Task: estimate the GGA-PBEsol result for the (11-20) surface of AlZr6Te2 (P-62m).
Answer: surface energy 1.5 J m-2